rev-vdW-DF2 predicts that the dissociation of adsorbed C2H2 into 2 adsorbed CH on Si-terminated TiSi(210) (b < c < a setting) (remark: not checked against measurements) has a reaction energy relative to isolated adsorbed species, without coadsorbate interactions of 0.45 eV.

optB88-vdW//r2SCAN+rVV10 predicts that the reaction Mo(CO)6 → Mo(CO)5* + CO at a full inhibitor layer of (dimethylamino)trimethylsilane (bound by SiMe3(NMe2) + H* → SiC3H9* + C2H7N; 2.7 per nm²) on amorphous Al2O3 with 7.2 OH/nm² (1.11 nm² cell) (remark: not checked against measurements; one patch of a glass that a learned potential made; the separated products may be too high; the slab has a lower form) has a reaction energy from the separated reactants to the separated products of 1.33 eV.

r2SCAN+rVV10 predicts that the reaction O-H* + Hf(NEt2)4 → O-Hf(NEt2)3* + HNEt2 (first ligand exchange) on α-cristobalite SiO2(101) with 4.9 single silanols per nm² (1.63 nm² cell) (remark: not checked against measurements; other bonds change too) has a reaction energy from separated reactants to separated products of -2.78 eV.

optB88-vdW//r2SCAN+rVV10 predicts that the reaction HfCp(NMe2)3 → Hf(C5H5)(NMe2)2* + NMe2* (HfCp(NMe2)3 = (cyclopentadienyl)tris(dimethylamido)hafnium) at a full inhibitor layer of (dimethylamino)trimethylsilane (bound by SiMe3(NMe2) → SiC5H14N* + ½ H2; 1.9 per nm²) on clean Ru(0001) (1.57 nm² cell) (remark: not checked against measurements; the inhibitors move aside, over an unknown barrier) has an energy of the adsorbed products relative to the separated reactants of 0.70 eV.

r2SCAN+rVV10 predicts that the etch step (*Si)GeH(OH)2 → *Si(OH) + GeH(OH)(g) (GeH(OH) leaving) on Si(111), with one H on each top Si atom (1.15 nm² cell) (remark: this method missed its lab check on desorption) has a reaction energy (products separated) of 1.19 eV.

rev-vdW-DF2//r2SCAN+rVV10 predicts that the reaction O-H* + HfCl4 → O-HfCl3* + HCl at a full inhibitor layer of 3-hexyne (bound by hexyne + H* → C6H11*; 2.7 per nm²), less one molecule per cell, on amorphous TiO2 with 4.1 OH/nm² (1.46 nm² cell) (remark: not checked against measurements; one patch of a glass that a learned potential made; the separated products may be too high) has a reaction energy from the separated reactants to the separated products of -0.58 eV.

optB88-vdW//rev-vdW-DF2 gives the reaction SiCl3* → SiCl2* + Cl* on Rh(111) (remark: not checked against measurements) a reaction energy relative to isolated adsorbed species, without coadsorbate interactions of -0.64 eV.

RPBE//rev-vdW-DF2 predicts that Cl loss from SiH3Cl* to give SiH3* and Cl* on the Si-terminated (112) facet of tetragonal-phase MoSi2 already carrying 12.1 O adatoms per nm² (1.24 nm² cell) (remark: not checked against measurements; the surface itself rearranges; the layer has a lower arrangement that the search missed; may include a further rebuilding of the surface) has a reaction energy relative to isolated adsorbed species, without coadsorbate interactions of 0.25 eV.

r2SCAN+rVV10//rev-vdW-DF2 gives the elementary step CCHCHCHCHCC* + O* → CCHCHCCHCC* + OH* on Mo(110) (remark: not checked against measurements) a reaction energy relative to isolated adsorbed species, without coadsorbate interactions of 0.81 eV.

optB88-vdW//rev-vdW-DF2 predicts that the reaction of Al(CH3CH(CH2)CH3)2* with TaI5* to form Al(CH3CH(CH2)CH3)2I* and TaI4* on Al-terminated Al3Ta(110) (remark: this method puts whole depositions too far uphill) has a reaction energy relative to isolated adsorbed species, without coadsorbate interactions of -1.37 eV.

rev-vdW-DF2 predicts that the reaction CH2C(CH)CH2* → CH2CCH2* + CH* on Si-terminated tetragonal WSi2(112) (remark: not checked against measurements; the surface itself rearranges) has a reaction energy relative to isolated adsorbed species, without coadsorbate interactions of 0.17 eV.

rev-vdW-DF2 gives dissociation of adsorbed SiH2F into SiH2* and F* on Si-terminated Mo5Si3(110) (remark: not checked against measurements) a reaction energy relative to isolated adsorbed species, without coadsorbate interactions of 0.58 eV.